Simulation summary

A two-dimensional (2D) nanosheet of ordered Hf₀.₅Ti₀.₅Te₂ (P2/m) (thickness 1 layer) was studied in HSE06+D3(BJ) (remark: doubtful), where its DOS near E_F (about ±0.2 eV) equals 0.201 states/eV per atom.
Within HISS+SOC, AlNiLaMg (Cmc2₁) is found to have a DOS near E_F (about ±0.2 eV) of 0.285 states/eV per atom.
Within GGA-PBEsol, TiTa8 (I4/mmm) is found to have a DOS near E_F (about ±0.2 eV) of 1.474 states/eV per atom.
Within r2SCAN+D3(BJ), the (001) surface plane of AlTi₂O₅ (Cmcm) (4.8 Å slab) is found to have a DOS near E_F (about ±0.2 eV) of 0.556 states/eV per atom.
The (100) surface of Sc3BiTe2 (I4/mmm) (8.3 Å film) was studied in r²SCAN, where its DOS near E_F (about ±0.2 eV) equals 0.737 states/eV per atom.
Within r²SCAN, AgCu4 (P4/mmm) is found to have a DOS near E_F (about ±0.2 eV) of 0.291 states/eV per atom.
Within SCAN+rVV10, Cr₂FeS₄ (C2/m) is found to have a DOS near E_F (about ±0.2 eV) of 0.532 states/eV per atom.
Within DFT-LDA, the (001) surface plane of CoBa₂N₂ (I4/mmm) (6.3 Å slab) is found to have a DOS near E_F (about ±0.2 eV) of 0.515 states/eV per atom, a spin polarisation near the Fermi level of 72.32 %, a maximum atom-resolved spin moment of 0.726 μ_B, a magnetocrystalline anisotropy energy E_MCA (positive favors an easy axis) of -0.036 meV/atom, a magnetocrystalline anisotropy constant times film thickness, K·t (positive for an easy axis) of -0.180 mJ/m² and a μ_orb of the most magnetic element of 0.000 μ_B.
Within r²SCAN, a (010) film of Au4AgSn (about 13 Å thick (on the ordered crystal's own axes), with In for the outermost Au) is found to have a DOS near E_F (about ±0.2 eV) of 0.306 states/eV per atom.
Within HSE, the (100) surface plane of CuNiRhTa (I4̄m2) (7.6 Å slab) is found to have a DOS near E_F (about ±0.2 eV) of 0.541 states/eV per atom.
NiIr₄Mo₅ (P4/mmm) was studied in r²SCAN, where its DOS near E_F (about ±0.2 eV) equals 0.603 states/eV per atom.
Within v2-sregTM, In₅Rh₂Ba (Immm) is found to have a DOS near E_F (about ±0.2 eV) of 0.516 states/eV per atom.
Within GGA-PBEsol, the (11-20) surface of AlB2-type HfB2 (P6/mmm) (6.3 Å film) is found to have a DOS near E_F (about ±0.2 eV) of 0.365 states/eV per atom.
The (110) surface of Hf5Fe4Cu (P4/mmm) (8.7 Å film) was studied in r²SCAN, where its DOS near E_F (about ±0.2 eV) equals 0.724 states/eV per atom and its maximum atom-resolved spin moment equals 2.316 μ_B.
Within r²SCAN, the (10-10) surface of NiAgCu4 (P-3m1) (4.5 Å film) is found to have a DOS near E_F (about ±0.2 eV) of 0.508 states/eV per atom, a spin polarisation near the Fermi level of -37.89 % and a maximum atom-resolved spin moment of 0.601 μ_B.
The (001) surface plane of In₂RhLa (Cmcm) (11.9 Å slab) was studied in r2SCAN+SOC, where its DOS near E_F (about ±0.2 eV) equals 0.625 states/eV per atom.